Simulation summary

Formula  Space group  System  Functional  Remark  Result
Ca1 O4 W1  I41/a, no. 88  -  DFT (r2SCAN)  -  position of the strongest infrared absorption line in the range 770 to 1250 cm⁻¹ 794 cm-1; band strength A of the most intense infrared absorption within 770–1250 cm⁻¹ 1837 km/mol per formula unit; total IR intensity per unit volume between 770 and 1250 cm⁻¹ 35.38 km/mol per Å³
O4 P1 Sc1  Cmcm, no. 63  -  DFT (r2SCAN)  -  position of the strongest infrared absorption line in the range 770 to 1250 cm⁻¹ 909 cm-1; fraction of the full-spectrum IR intensity in the strongest line between 770 and 1250 cm⁻¹ 22 %; band strength A of the most intense infrared absorption within 770–1250 cm⁻¹ 1318 km/mol per formula unit; total IR intensity per unit volume between 770 and 1250 cm⁻¹ 49.84 km/mol per Å³
P2TeO7  P-1  window: 770 1250  r2SCAN+rVV10  -  position of the strongest infrared absorption line in the range 770 to 1250 cm⁻¹ 954 cm-1; band strength A of the most intense infrared absorption within 770–1250 cm⁻¹ 2407 km/mol per formula unit; total IR intensity per unit volume between 770 and 1250 cm⁻¹ 63.66 km/mol per Å³; fraction of the full-spectrum IR intensity in the strongest line between 770 and 1250 cm⁻¹ 22 %; maximum zone-center phonon frequency without the nonanalytic correction 1219 cm-1
B3 Lu1 O8 Si1  P21/c, no. 14  -  DFT (r2SCAN)  -  position of the strongest infrared absorption line in the range 770 to 1250 cm⁻¹ 883 cm-1; fraction of the full-spectrum IR intensity in the strongest line between 770 and 1250 cm⁻¹ 9 %; band strength A of the most intense infrared absorption within 770–1250 cm⁻¹ 1147 km/mol per formula unit; total IR intensity per unit volume between 770 and 1250 cm⁻¹ 73.70 km/mol per Å³
orthorhombic MgSiN2  -  -  DFT (r2SCAN)  with a line 89% as strong at 906 cm⁻¹  position of the strongest infrared absorption line in the range 770 to 1250 cm⁻¹ 850 cm-1
Li2B4O7  I41cd  -  DFT (r2SCAN)  -  position of the strongest infrared absorption line in the range 770 to 1250 cm⁻¹ 977 cm-1; fraction of the full-spectrum IR intensity in the strongest line between 770 and 1250 cm⁻¹ 14 %; band strength A of the most intense infrared absorption within 770–1250 cm⁻¹ 1523 km/mol per formula unit; total IR intensity per unit volume between 770 and 1250 cm⁻¹ 44.75 km/mol per Å³
anhydrite (CaSO4)  Cmcm, no. 63  -  DFT (r2SCAN)  -  position of the strongest infrared absorption line in the range 770 to 1250 cm⁻¹ 1089 cm-1; band strength A of the most intense infrared absorption within 770–1250 cm⁻¹ 934 km/mol per formula unit; total IR intensity per unit volume between 770 and 1250 cm⁻¹ 33.05 km/mol per Å³
Al1 Na1 O6 Si2  P43212, no. 96  window: 770 1250  DFT (r2SCAN)  -  position of the strongest infrared absorption line in the range 770 to 1250 cm⁻¹ 992 cm-1; band strength A of the most intense infrared absorption within 770–1250 cm⁻¹ 1844 km/mol per formula unit; total IR intensity per unit volume between 770 and 1250 cm⁻¹ 35.04 km/mol per Å³; fraction of the full-spectrum IR intensity in the strongest line between 770 and 1250 cm⁻¹ 27 %; maximum zone-center phonon frequency without the nonanalytic correction 1152 cm-1
Li3B7O12  P-1  -  DFT (r2SCAN)  -  position of the strongest infrared absorption line in the range 770 to 1250 cm⁻¹ 909 cm-1; fraction of the full-spectrum IR intensity in the strongest line between 770 and 1250 cm⁻¹ 10 %; band strength A of the most intense infrared absorption within 770–1250 cm⁻¹ 1897 km/mol per formula unit; total IR intensity per unit volume between 770 and 1250 cm⁻¹ 44.06 km/mol per Å³
Hf1 N24 Si17  Pm, no. 6  -  DFT (r2SCAN)  -  position of the strongest infrared absorption line in the range 770 to 1250 cm⁻¹ 869 cm-1; fraction of the full-spectrum IR intensity in the strongest line between 770 and 1250 cm⁻¹ 16 %; band strength A of the most intense infrared absorption within 770–1250 cm⁻¹ 8820 km/mol per formula unit; total IR intensity per unit volume between 770 and 1250 cm⁻¹ 108.51 km/mol per Å³
cristobalite-type BPO4  I-4, no. 82  -  DFT (r2SCAN)  with a line 84% as strong at 926 cm⁻¹  position of the strongest infrared absorption line in the range 770 to 1250 cm⁻¹ 1074 cm-1
ThGeP2N6  P1  window: 770 1250  DFT (r2SCAN)  -  position of the strongest infrared absorption line in the range 770 to 1250 cm⁻¹ 925 cm-1; band strength A of the most intense infrared absorption within 770–1250 cm⁻¹ 1597 km/mol per formula unit; total IR intensity per unit volume between 770 and 1250 cm⁻¹ 56.13 km/mol per Å³; fraction of the full-spectrum IR intensity in the strongest line between 770 and 1250 cm⁻¹ 13 %; maximum zone-center phonon frequency without the nonanalytic correction 1030 cm-1
B2TeO6  R-3  -  r2SCAN+rVV10  -  position of the strongest infrared absorption line in the range 770 to 1250 cm⁻¹ 1242 cm-1; fraction of the full-spectrum IR intensity in the strongest line between 770 and 1250 cm⁻¹ 75 %; band strength A of the most intense infrared absorption within 770–1250 cm⁻¹ 6141 km/mol per formula unit; total IR intensity per unit volume between 770 and 1250 cm⁻¹ 62.94 km/mol per Å³